Computed values

K2Sn(NH2)6 (R-3) was studied in r²SCAN, where its formation energy equals -0.4 eV per atom.

Within r²SCAN, Y6Rh2N (P2_1/c) is found to have a formation energy of -0.9 eV per atom.

Within r²SCAN+U, NaCoRhF6 (P312) is found to have a formation energy of -2.3 eV per atom.

Within r²SCAN, K2TmPuO6 (Fm-3m) is found to have a formation energy of -2.8 eV per atom.

Within r²SCAN, MoNiIr2 (I4/mmm) is found to have a formation energy of -0.2 eV per atom.

Ta3FeN (Cmcm) was studied in r²SCAN, where its formation energy equals -0.6 eV per atom.

Within r²SCAN, SnSbP2 (R-3m) is found to have a formation energy of 0.1 eV per atom.

Within r²SCAN, Na4Ag (I4_1/a) is found to have a formation energy of 0.0 eV per atom.

Ca2Zn2P3 (C2/m) was studied in r²SCAN, where its formation energy equals -1.0 eV per atom.

Within r²SCAN+rVV10, GdScH2Br4 (P-6m2) is found to have a formation energy of -1.6 eV per atom.

Within r²SCAN+rVV10, C10H8O2 (P2_1) is found to have a formation energy of -0.2 eV per atom.

Within r²SCAN, Mg2HfRh5B2 (P4/mbm) is found to have a formation energy of -0.7 eV per atom.

Within r²SCAN, Y6BS5 (C2/m) is found to have a formation energy of -2.0 eV per atom.

CsBa2CoO4 (Cmcm) was studied in r²SCAN+U, where its formation energy equals -2.1 eV per atom.

Sc2Co3Al (P6_3/mmc) was studied in r²SCAN, where its formation energy equals -0.4 eV per atom.

C12H30N2O7 (R3) was studied in r²SCAN+rVV10, where its formation energy equals -0.4 eV per atom.

BiNiV2O8 (P-3m1) was studied in r²SCAN+U, where its formation energy equals -1.8 eV per atom.

Within r²SCAN+U+rVV10, TlIn2CrBr6 (P2_1/c) is found to have a formation energy of -0.9 eV per atom.

Fr2RbYBr6 (Fm-3m) was studied in r²SCAN+rVV10, where its formation energy equals -2.1 eV per atom.

SrCa2IrO5 (Immm) was studied in r²SCAN, where its formation energy equals -2.4 eV per atom.

Within r²SCAN+rVV10, CrAt2 (C2/m) is found to have a formation energy of -0.4 eV per atom.

Within r²SCAN, LaRhSe3 (Pnma) is found to have a formation energy of -1.4 eV per atom.

Y3IrGa5 (P-62m) was studied in r²SCAN, where its formation energy equals -0.8 eV per atom.

Within r²SCAN+U, V4Si4O13 (P-1) is found to have a formation energy of -2.7 eV per atom.